Simulation summary

HSE06 on r2SCAN geometries run on amorphous ternary oxide containing indium and zinc in a mole ratio of 1 to 5, O atom (bonded to 4 Zn; 3.23 Å from the defect) at interstitial H (charge -1; as H on metal; nearest metals Zn at 1.6 Å, Zn at 1.7 Å, Zn at 2.9 Å, Zn at 3.2 Å and Zn at 3.2 Å) (remark: such values missed their lab check; a learned potential made the glass; usually not the lowest form at this charge; includes a lasting rearrangement of the glass) finished: ¹⁷O NMR quadrupolar coupling parameter C_Q = -2.43 MHz
RPBE on rescaled rev-vdW-DF2 geometries run on substitutional In replacing one N atom at a depth of 0.8 Å beneath the N-terminated ε-TaN(10-11) surface, In relaxes off the site (remark: the same calculation in rev-vdW-DF2 missed its lab check on pure metals; reference state: metastable, as a structure with a displaced host atom lies over 1 eV lower) finished: segregation energy relative to the equivalent site 4.8 Å below the surface (negative if this site is favored) = -9.01 eV
r2SCAN run on amorphous ternary oxide containing gallium and zinc in a mole ratio of 2 to 1, Zn atom (bonded to 5 O at 1.97 to 2.23 Å), defect-free, quenched sample 3 (remark: such values missed their lab check; a learned potential made the glass) finished: zinc-67 quadrupolar coupling C_Q = -12.7 MHz, quadrupole asymmetry parameter η = 0.23
r2SCAN (VASP) run on Au in Fm-3m, In on Au's site at the coherent twin boundary on (111), relative to its site in the bulk (remark: not checked against measurements) finished: site energy at 0.0 Å from the fault center (hexagonal stacking) = -0.038 eV, relative energy of the site with local cubic stacking at a distance of 2.4 Å from the middle of the fault = -0.025 eV, relative energy of the site with local cubic stacking at a distance of 4.8 Å from the middle of the fault = -0.006 eV
PBEsol run on Nb at the Ru(0001)/β-Si3N4(0001) coincidence interface, one solute atom per 1.58 nm², matched at 25:3 surface cells, rotated by 30°, Si3N4 strained by 2.6% and 2.6% (remark: the same calculation in r2SCAN missed its lab check; an idealized interface, with no sites tried inside the Si3N4; the fracture surfaces are metastable) finished: solute-induced change in the work of separation per solute atom in the Rice-Wang model, solute on the Ru side after fracture (negative = embrittling) = 0.54 eV
optB88-vdW//rev-vdW-DF2 run on bond scission of adsorbed CHNH that gives CH* and NH* on the Al-terminated (10-11) surface of Ni2Al3 (remark: not checked against measurements) finished: reaction energy for separately adsorbed reactants and products = -1.33 eV
PBEsol on r2SCAN geometries run on RuSi in Pm-3m, Hf_Ru, rich limits set by the pure elements or spontaneous vacancies, ignoring other compounds (remark: not checked against measurements; may not be converged with the cell's size) finished: dissolution energy of Hf from bulk Hf (Ru-rich) = 1.80 eV, dissolution energy of Hf from bulk Hf (Si-rich) = 0.88 eV
r2SCAN run on wurtzite CdS (P63mc) with In on 2.78% of the Cd sites (5.5×10²⁰ cm⁻³), periodic array of neutral dopants, at the undoped r2SCAN+rVV10 lattice, no spin-orbit coupling (remark: not checked against measurements) finished: free-electron density normalized to the dopant density (n/N_dop) = 1
optB88-vdW//rev-vdW-DF2 run on CH3CH(CH3)OH* → CH3CH(CH3)O* + H* on Ru(0001) precovered with 2.0 CH2CHCHCH2/nm², 1.02 nm² cell (remark: the same calculation in rev-vdW-DF2 missed its lab check on clean surfaces' barriers; any barrier to entering the layer is left out) finished: E_TS relative to the gas-phase reactant = -0.27 eV
PBEsol ΔSCF on r2SCAN+rVV10 geometries run on α-cristobalite SiO2(101) with 4.9 single silanols per nm², Sb atom (in C2H6OSSb; bonded to O and S, and to O of the surface) of the adsorbed product of the step O-Sb(OEt)2* + H2S → O-Sb(OEt)(SH)* + EtOH (earlier: Sb(OEt)3 binds at O-H and loses OEt as EtOH), coverage 0.61 per nm² (remark: its lab check passed, but had no case like this; its calibration, in a metal, may not carry over; the product may have lower forms; less sure, as electrons probably drifted into a level that the hole pulls down) finished: Sb 3d5/2 core-level binding energy (CLBE, from the surface's pre-adsorption vacuum level, aligned to one measured peak) = 536.13 eV
PBEsol + Kubo-Greenwood run on NiAl in Pm-3m, vanadium atoms randomly occupying aluminum lattice sites, 11.8 per 100 lattice sites, or 24% of the Al sites, begun with parallel moments, atoms at rest, averaged over directions finished: residual electrical resistivity of the up-spin subband alone (initial moments taken as spin up) = 260 μΩ cm, ρ_0↓ (↓ = spin antiparallel to the starting moments) = 220 μΩ cm
HSE06 run on 4H-SiC, Si_C-N_C, 4H polytype, charge 0, spin 1/2, on the hexagonal site of C and the quasi-cubic site of C, about Cs symmetry, nucleus: Si with 2 C at 1.87 Å, 1 N at 1.91 Å and 1 Si at 2.17 Å, with the most spin (remark: this charge is never the stable one; the isotropic part lacks core polarization) finished: Fermi-contact hyperfine coupling a for silicon-29 = -110 MHz, ²⁹Si anisotropic HFCC A_aniso (A∥ = A_iso + 2A_aniso) = -16.1 MHz
ωB97M-V//r2SCAN+rVV10 run on LaF3 (0001) surface, ligand transfer F* + SiHCl(CH3)2 → Cl* + SiHF(CH3)2, which hands Cl to a top La atom (originally bonded to 9 F), 1.33 nm² cell (remark: not checked against measurements) finished: energy of the most strongly bound state found relative to the separated reactants = -1.39 eV, energy of the separated products relative to the most strongly bound state found = 0.79 eV
r2SCAN+rVV10 run on Cl–Ge(100)(2×1) with one Ge–Cl bond per dimer atom, N atom (in C8H24HfN4; bonded to 2 C and Hf, and to Ge of the surface) of reacted Hf(NMe2)4 (turned into C8H24ClHfN4 (with Cl from the slab, on Ge)), coverage 0.78 per nm² (remark: other products may be lower) finished: length of the N–C bond = 1.48 Å, length of the N–Hf bond = 2.46 Å, N–Ge bond length to the surface = 1.96 Å, height h above the top non-H atom of the adsorbate-free slab = -0.2 Å
r2SCAN molecular dynamics run on Si2N2O, struck Si lattice atom, sinoite structure, axes c < b < a, bonded to 3 N and 1 O, 200-atom cell at 0 K, kicked about 3° off the line of one of its bonds, away from that neighbour, 68° from pointing at a bonded neighbour, 81° from the c axis, on a line that passes 1.6 Å from the N atom 0.7 Å ahead, one trajectory after a recoil of 42.8 eV finished: recoil atom displacement after 36.58 fs = 4.78 Å, recoil atom displacement after 55.71 fs = 5.43 Å, recoil atom displacement after 83.59 fs = 5.85 Å, recoil atom displacement after 123.72 fs = 6.16 Å, recoil atom displacement after 184.6 fs = 5.99 Å, recoil atom displacement after 275.27 fs = 5.78 Å
LAK on r2SCAN geometries run on amorphous ternary oxide containing gallium and zinc in a mole ratio of 5 to 1, Ga atom (bonded to 4 O and 1 H; to 5 O without the defect; 1.79 Å from the defect) at an O vacancy holding two H (charge +2; as one H on metal and a hydroxyl; the missing O was bonded to 3 Ga; nearest metals Ga at 1.9 Å, Ga at 2.0 Å, Ga at 2.1 Å, Zn at 3.0 Å and Ga at 3.1 Å) (remark: such values missed their lab check; a learned potential made the glass; the sign means little, as η is near 1) finished: ⁷¹Ga quadrupole coupling C_Q (eQV_zz/h) = -32.7 MHz
RPBE at r2SCAN's lattice run on ZrSiO4 in I4_1/amd, H_i-V_O, charge -3, C1 symmetry finished: length of the defect's H-Si bond = 1.764 Å
r2SCAN+rVV10 run on polar orthorhombic (Pca21) HfO2 with La on 6.25% of the cation sites and compensating vacancies on 1.56% of the O sites, (001) film at +3% biaxial strain, one quasi-random Hf30La2O63 cell, lowest unconstrained path found for polarization reversal in 32 formula units finished: transition-state cell volume normalised by the number of cation sites = 35.48 Å^3, calculated VBM–CBM gap (at the transition state) = 4.00 eV
RPBE on r2SCAN+rVV10 geometries run on one In atom on free-standing monolayer 1H-MoS2 with two S vacancies, one in each face and as close as they can be, at 4% biaxial tension (remark: the same calculation in r2SCAN+rVV10 missed its lab check; the saddle is unconfirmed) finished: E_TS (through-sheet penetration, free atom = 0) = 0.22 eV, transition-state energy for passing through the sheet, relative to an adatom on the pristine sheet = 1.50 eV
r2SCAN ΔSCF on HSE06 geometries run on amorphous HfO2 film on amorphous InGaZnO4, Ga atom (bonded to 4 O at 1.93 to 2.12 Å; 1.5 Å from the defect's centre; 1.8 Å into the amorphous InGaZnO4 from the interface) at an O vacancy (charge 0; 0.9 Å into the amorphous InGaZnO4 from the interface) in a stack (remark: atoms' shifts narrowly missed their lab check; one small model of the interface) finished: defect-induced shift in the Ga 2p binding energy of the same atom = -0.46 eV
PW6B95-D3(BJ)//ωB97X-D3(BJ) run on intermediate in the gas-phase reaction IrCl3 + SiH2Cl2 → Ir(SiHCl2)Cl2 + HCl, triplet, whose only reacting bonds are the old Ir-Cl and the new Ir-Si (remark: not checked against measurements; strong spin-orbit coupling is left out) finished: H(298 K) − ΣH(free reactants, 298 K) = -93.6 kJ mol⁻¹
rev-vdW-DF2 run on atomic H on IrSi(011), Si termination, axis convention b < a < c, precovered by 7.6 Si per nm², 1.57 nm² cell (remark: this method missed its lab check on clean surfaces) finished: formation energy w.r.t. H2 gas = -0.50 eV, ΔE_ads relative to the clean surface (positive = weaker adsorption) = -0.13 eV
rev-vdW-DF2 run on aminated monoclinic HfO2(001), with 3.8 bridging NH2 and 3.8 bridging OH per nm², band of the bend of NH bonded to two Hf and Mo (the higher in wavenumber of 2 such; one mode per cell) at the reacting site after the step N-H* + MoO2Cl2 → N-MoO2Cl* + HCl, 1.1 nm² cell (remark: not checked against measurements; the product may have lower forms) finished: I_IR per cell (E ⊥ surface) = 0.7 km/mol
ωB97X-D3(BJ) run on transition state of the gas-phase protolysis Ir(Me-amd)(CO)2 + HCOOH → Ir(HCOO)(CO)2 + HMe-amd, singlet path; HMe-amd: N,N'-dimethylacetamidine, Me-amd: N,N'-dimethylacetamidinate finished: absolute value of the imaginary frequency = 53 1/cm, Hirshfeld charge of the first reactant fragment = 0.33 e
r2SCAN run on amorphous ternary oxide containing indium and zinc in a mole ratio of 2 to 1, In atom (bonded to 6 O; 3.76 Å from the defect) at an O vacancy holding one H (charge +1; as H on metal; the missing O was bonded to 3 In; nearest metals In at 2.1 Å, In at 2.2 Å, In at 2.5 Å, Zn at 3.1 Å and Zn at 3.1 Å) (remark: not checked against measurements; a learned potential made the glass; without the cell's charged background, about 0.2 eV higher per unit of positive charge; with the core hole its sign may differ) finished: initial-state contribution to the In 1s binding energy shift from the average over In atoms in the defect-free film = 0.36 eV, In 1s binding energy shift without final-state effects, relative to the same atom in the absence of the defect = 0.02 eV
rev-vdW-DF2 run on SiH3SiH2 on the Ni/Si-terminated (111) surface of NiSi at an initial CO coverage of 8.6 nm⁻², 1.16 nm² cell (remark: this method missed its lab check on clean surfaces; the surface itself rearranges; the layer rearranges into a higher form than its reference, and a lower one may exist) finished: formation energy relative to SiH4(g) and H2(g) = 0.24 eV, ΔE_ads relative to the clean surface (positive = weaker adsorption) = 1.23 eV
HSE06 run on hafnon (HfSiO4), Y_Hf-F_O, charge -1, spin 1/2, about Cs symmetry, nucleus: F with 1 Si at 1.95 Å, 1 Hf at 2.34 Å and 1 Y at 2.34 Å, part of the defect, 1.95 Å from the atom with the most spin (remark: this charge is never the stable one) finished: Voronoi atomic spin population ρ = 0.000 electrons
RPBE//r2SCAN+rVV10 run on initially bare α-Al2O3(1-102), after replacing 4.1 O per nm² by 2 Br each, reaction O(surface) + 2 HBr(g) → 2 Br(surface) + H2O(g), 1.22 nm² cell (remark: not checked against measurements; a rebuilt layer, which a real surface needn't reach) finished: average reaction energy from zero to this coverage = -0.53 eV, coverage-averaged reaction energy, 1.6 nm⁻² → this coverage = -0.21 eV
PBEsol ΔSCF on HSE06 geometries run on amorphous SiO2 film on amorphous InGaZnO4, Zn atom (bonded to 3 O at 1.86 to 2.25 Å, 1 Zn at 2.59 Å and 1 Ga at 2.79 Å; 1.7 Å from the defect's centre; 0.8 Å into the amorphous InGaZnO4 from the interface) at an O vacancy (charge 0; 2.2 Å into the amorphous InGaZnO4 from the interface) in a stack (remark: atoms' shifts narrowly missed their lab check; one small model of the interface) finished: defect-induced shift in the Zn 2p binding energy of the same atom = 0.35 eV, Zn 2p binding-energy shift excluding final-state screening, vs. the same atom with no defect = 1.06 eV, screening part of the defect-induced Zn 2p core-level shift (same atom, with vs. without the defect) = -0.71 eV
DD-PBE0 on HSE06 geometries run on wurtzite AlN, S_N, charge 0, spin 1/2, about Cs symmetry, nucleus: Al with 4 N at 1.86 to 1.90 Å, 4.99 Å from the atom with the most spin, mean of 2 alike (remark: the sign means little, as η is near 1) finished: quadrupole coupling constant C_Q(²⁷Al) = 2.47 MHz
HSE06 run on P42/nmc-phase ZrO2 whose cation sites are 12.5% Eu and whose O sites are 3.12% vacant, the vacancies compensating the dopant, stress-free, one quasi-random Zr28Eu4O62 cell (remark: not checked against measurements; the tetragonal cell is distorted, and is tetragonal only on average; 4f levels left out) finished: calculated VBM–CBM gap (counting any defect levels) = 5.57 eV
LAK on r2SCAN geometries run on amorphous ternary oxide containing indium and gallium in a mole ratio of 1 to 2, In atom (with a share of the trapped electrons; neighbours O at 2.09, 2.18, 2.19 and 2.33 Å; nearest metal Ga at 2.96 Å; 1.95 Å from the defect) at an O vacancy (charge 0; the missing O was bonded to 3 In and 1 Ga; nearest metals Ga at 1.8 Å, In at 2.0 Å, In at 2.0 Å, In at 2.8 Å and In at 3.6 Å) (remark: such values missed their lab check, which had only other elements; a learned potential made the glass) finished: QCC C_Q for In-115 = 201 MHz, quadrupole asymmetry parameter η = 0.89